First-principles data

At the scalar-relativistic r²SCAN level, an isolated neutral Ba–Bi atom pair (lowest unrestricted SCF solution located) shows a spin-squared expectation value ⟨S²⟩ at 0.9 Å of 8.76, a spin-squared expectation value ⟨S²⟩ at 1 Å of 0.75, a spin-squared expectation value ⟨S²⟩ at 1.1 Å of 0.75, a spin-squared expectation value ⟨S²⟩ at 1.2 Å of 0.75, a spin-squared expectation value ⟨S²⟩ at 1.3 Å of 0.75 and a spin-squared expectation value ⟨S²⟩ at 1.4 Å of 0.75.

At the scalar-relativistic r²SCAN level, an isolated neutral Rb–Rb atom pair (lowest unrestricted SCF solution located) shows a spin-squared expectation value ⟨S²⟩ at 0.3 Å of 2.00, a spin-squared expectation value ⟨S²⟩ at 0.35 Å of 2.00, a spin-squared expectation value ⟨S²⟩ at 0.4 Å of 2.00, a spin-squared expectation value ⟨S²⟩ at 0.45 Å of 2.00, a spin-squared expectation value ⟨S²⟩ at 0.5 Å of 0.00 and a spin-squared expectation value ⟨S²⟩ at 0.6 Å of 0.00.

According to scalar-relativistic r²SCAN, an isolated neutral La–Ir atom pair (lowest unrestricted SCF solution located) has a spin-squared expectation value ⟨S²⟩ at 1.5 Å of 0.00, a spin-squared expectation value ⟨S²⟩ at 1.6 Å of 0.00, a spin-squared expectation value ⟨S²⟩ at 1.8 Å of 0.00 and a spin-squared expectation value ⟨S²⟩ at 2 Å of 0.00.

At the scalar-relativistic r²SCAN level, an isolated neutral Tl–Bi atom pair (lowest unrestricted SCF solution located) shows a spin-squared expectation value ⟨S²⟩ at 1.6 Å of 0.00, a spin-squared expectation value ⟨S²⟩ at 1.8 Å of 0.00, a spin-squared expectation value ⟨S²⟩ at 2 Å of 0.00, a spin-squared expectation value ⟨S²⟩ at 2.2 Å of 2.01, a spin-squared expectation value ⟨S²⟩ at 2.4 Å of 2.01 and a spin-squared expectation value ⟨S²⟩ at 2.6 Å of 2.01.

At the scalar-relativistic r²SCAN level, an isolated neutral Se–Sr atom pair (lowest unrestricted SCF solution located) shows a spin-squared expectation value ⟨S²⟩ at 1.3 Å of 2.00, a spin-squared expectation value ⟨S²⟩ at 1.4 Å of 0.05, a spin-squared expectation value ⟨S²⟩ at 1.5 Å of 2.00, a spin-squared expectation value ⟨S²⟩ at 1.6 Å of 2.00, a spin-squared expectation value ⟨S²⟩ at 1.8 Å of 0.00 and a spin-squared expectation value ⟨S²⟩ at 2 Å of 0.00.

At the scalar-relativistic r²SCAN level, an isolated pair of neutral Cu and Y atoms (lowest electronic state found, spin-unrestricted) shows a spin-squared expectation value ⟨S²⟩ at 1.2 Å of 2.12, a spin-squared expectation value ⟨S²⟩ at 1.3 Å of 2.16, a spin-squared expectation value ⟨S²⟩ at 1.4 Å of 2.16, a spin-squared expectation value ⟨S²⟩ at 1.5 Å of 2.14, a spin-squared expectation value ⟨S²⟩ at 1.6 Å of 2.10 and a spin-squared expectation value ⟨S²⟩ at 1.8 Å of 2.01.

According to scalar-relativistic r²SCAN, an isolated pair of neutral Al and Rb atoms (lowest electronic state found, spin-unrestricted) has a spin-squared expectation value ⟨S²⟩ at 1.1 Å of 2.02, a spin-squared expectation value ⟨S²⟩ at 1.2 Å of 2.03, a spin-squared expectation value ⟨S²⟩ at 1.3 Å of 2.03, a spin-squared expectation value ⟨S²⟩ at 1.4 Å of 2.03, a spin-squared expectation value ⟨S²⟩ at 1.5 Å of 2.04 and a spin-squared expectation value ⟨S²⟩ at 1.6 Å of 2.04.

At the scalar-relativistic r²SCAN level, an isolated neutral Ar–Se atom pair (lowest unrestricted SCF solution located) shows a spin-squared expectation value ⟨S²⟩ at 0.5 Å of 6.01, a spin-squared expectation value ⟨S²⟩ at 0.6 Å of 6.01, a spin-squared expectation value ⟨S²⟩ at 0.7 Å of 6.01, a spin-squared expectation value ⟨S²⟩ at 0.8 Å of 0.00, a spin-squared expectation value ⟨S²⟩ at 0.9 Å of 0.00 and a spin-squared expectation value ⟨S²⟩ at 1 Å of 0.00.

According to scalar-relativistic r²SCAN, an isolated pair of neutral Co and Y atoms (lowest electronic state found, spin-unrestricted) has a spin-squared expectation value ⟨S²⟩ at 0.25 Å of 0.00, a spin-squared expectation value ⟨S²⟩ at 0.3 Å of 2.01, a spin-squared expectation value ⟨S²⟩ at 0.35 Å of 2.02, a spin-squared expectation value ⟨S²⟩ at 0.4 Å of 2.01, a spin-squared expectation value ⟨S²⟩ at 0.45 Å of 2.01 and a spin-squared expectation value ⟨S²⟩ at 0.5 Å of 2.09.

According to scalar-relativistic r²SCAN, an isolated neutral Fe–Y atom pair (lowest unrestricted SCF solution located) has a spin-squared expectation value ⟨S²⟩ at 0.6 Å of 0.76, a spin-squared expectation value ⟨S²⟩ at 0.7 Å of 0.77, a spin-squared expectation value ⟨S²⟩ at 0.8 Å of 0.76, a spin-squared expectation value ⟨S²⟩ at 0.9 Å of 0.75, a spin-squared expectation value ⟨S²⟩ at 1 Å of 0.75 and a spin-squared expectation value ⟨S²⟩ at 1.1 Å of 0.75.

According to scalar-relativistic r²SCAN, an isolated neutral O–Fe atom pair (lowest unrestricted SCF solution located) has a spin-squared expectation value ⟨S²⟩ at 0.125 Å of 2.05, a spin-squared expectation value ⟨S²⟩ at 0.15 Å of 2.13, a spin-squared expectation value ⟨S²⟩ at 0.2 Å of 2.10, a spin-squared expectation value ⟨S²⟩ at 0.25 Å of 2.08, a spin-squared expectation value ⟨S²⟩ at 0.3 Å of 2.09 and a spin-squared expectation value ⟨S²⟩ at 0.35 Å of 2.10.

According to scalar-relativistic r²SCAN, an isolated neutral V–Ba atom pair (lowest unrestricted SCF solution located) has a spin-squared expectation value ⟨S²⟩ at 0.7 Å of 0.75, a spin-squared expectation value ⟨S²⟩ at 0.8 Å of 0.76, a spin-squared expectation value ⟨S²⟩ at 0.9 Å of 0.76, a spin-squared expectation value ⟨S²⟩ at 1 Å of 0.76, a spin-squared expectation value ⟨S²⟩ at 1.1 Å of 0.76 and a spin-squared expectation value ⟨S²⟩ at 1.2 Å of 3.76.

At the scalar-relativistic r²SCAN level, an isolated neutral Se–Te atom pair (lowest unrestricted SCF solution located) shows a spin-squared expectation value ⟨S²⟩ at 2.2 Å of 2.01.

At the scalar-relativistic r²SCAN level, an isolated pair of neutral Y and Xe atoms (lowest electronic state found, spin-unrestricted) shows a spin-squared expectation value ⟨S²⟩ at 0.8 Å of 0.75, a spin-squared expectation value ⟨S²⟩ at 0.9 Å of 0.75, a spin-squared expectation value ⟨S²⟩ at 1 Å of 0.75, a spin-squared expectation value ⟨S²⟩ at 1.1 Å of 0.75, a spin-squared expectation value ⟨S²⟩ at 1.2 Å of 0.75 and a spin-squared expectation value ⟨S²⟩ at 1.3 Å of 0.84.

According to scalar-relativistic r²SCAN, an isolated neutral Ag–Ir atom pair (lowest unrestricted SCF solution located) has a spin-squared expectation value ⟨S²⟩ at 0.4 Å of 6.01, a spin-squared expectation value ⟨S²⟩ at 0.45 Å of 2.73, a spin-squared expectation value ⟨S²⟩ at 0.5 Å of 0.70, a spin-squared expectation value ⟨S²⟩ at 0.6 Å of 0.86, a spin-squared expectation value ⟨S²⟩ at 0.7 Å of 0.37 and a spin-squared expectation value ⟨S²⟩ at 0.8 Å of 2.01.

According to scalar-relativistic r²SCAN, an isolated neutral Al–Bi atom pair (lowest unrestricted SCF solution located) has a spin-squared expectation value ⟨S²⟩ at 2 Å of 0.00, a spin-squared expectation value ⟨S²⟩ at 2.2 Å of 2.01 and a spin-squared expectation value ⟨S²⟩ at 2.4 Å of 2.02.

At the scalar-relativistic r²SCAN level, an isolated neutral Y–Mo atom pair (lowest unrestricted SCF solution located) shows a spin-squared expectation value ⟨S²⟩ at 2.2 Å of 4.17.

At the scalar-relativistic r²SCAN level, an isolated neutral Be–O atom pair (lowest unrestricted SCF solution located) shows a spin-squared expectation value ⟨S²⟩ at 1.2 Å of 0.00.

At the scalar-relativistic r²SCAN level, an isolated neutral Be–Be atom pair (lowest unrestricted SCF solution located) shows a spin-squared expectation value ⟨S²⟩ at 0.25 Å of 2.01, a spin-squared expectation value ⟨S²⟩ at 0.3 Å of 2.02, a spin-squared expectation value ⟨S²⟩ at 0.35 Å of 2.02, a spin-squared expectation value ⟨S²⟩ at 0.4 Å of 2.02, a spin-squared expectation value ⟨S²⟩ at 0.45 Å of 2.02 and a spin-squared expectation value ⟨S²⟩ at 0.5 Å of 2.03.

At the scalar-relativistic r²SCAN level, an isolated pair of neutral S and Au atoms (lowest electronic state found, spin-unrestricted) shows a spin-squared expectation value ⟨S²⟩ at 0.7 Å of 0.75, a spin-squared expectation value ⟨S²⟩ at 0.8 Å of 0.75, a spin-squared expectation value ⟨S²⟩ at 0.9 Å of 0.76, a spin-squared expectation value ⟨S²⟩ at 1 Å of 0.76, a spin-squared expectation value ⟨S²⟩ at 1.1 Å of 0.76 and a spin-squared expectation value ⟨S²⟩ at 1.2 Å of 0.76.

According to scalar-relativistic r²SCAN, an isolated neutral La–Tl atom pair (lowest unrestricted SCF solution located) has a spin-squared expectation value ⟨S²⟩ at 0.9 Å of 6.01, a spin-squared expectation value ⟨S²⟩ at 1 Å of 0.87, a spin-squared expectation value ⟨S²⟩ at 1.1 Å of 0.00, a spin-squared expectation value ⟨S²⟩ at 1.2 Å of 0.00, a spin-squared expectation value ⟨S²⟩ at 1.3 Å of 0.00 and a spin-squared expectation value ⟨S²⟩ at 1.4 Å of 0.00.

At the scalar-relativistic r²SCAN level, an isolated neutral P–Sn atom pair (lowest unrestricted SCF solution located) shows a spin-squared expectation value ⟨S²⟩ at 0.25 Å of 0.75, a spin-squared expectation value ⟨S²⟩ at 0.3 Å of 0.75, a spin-squared expectation value ⟨S²⟩ at 0.35 Å of 0.75, a spin-squared expectation value ⟨S²⟩ at 0.4 Å of 3.76, a spin-squared expectation value ⟨S²⟩ at 0.45 Å of 0.76 and a spin-squared expectation value ⟨S²⟩ at 0.5 Å of 0.76.

According to scalar-relativistic r²SCAN, an isolated neutral Nb–Ru atom pair (lowest unrestricted SCF solution located) has a spin-squared expectation value ⟨S²⟩ at 0.3 Å of 3.75, a spin-squared expectation value ⟨S²⟩ at 0.35 Å of 0.76, a spin-squared expectation value ⟨S²⟩ at 0.4 Å of 1.45, a spin-squared expectation value ⟨S²⟩ at 0.45 Å of 3.76, a spin-squared expectation value ⟨S²⟩ at 0.5 Å of 3.76 and a spin-squared expectation value ⟨S²⟩ at 0.6 Å of 3.76.

According to scalar-relativistic r²SCAN, an isolated neutral Ga–Rh atom pair (lowest unrestricted SCF solution located) has a spin-squared expectation value ⟨S²⟩ at 0.3 Å of 1.00, a spin-squared expectation value ⟨S²⟩ at 0.35 Å of 2.01, a spin-squared expectation value ⟨S²⟩ at 0.4 Å of 2.01, a spin-squared expectation value ⟨S²⟩ at 0.45 Å of 2.05, a spin-squared expectation value ⟨S²⟩ at 0.5 Å of 0.00 and a spin-squared expectation value ⟨S²⟩ at 0.6 Å of 0.00.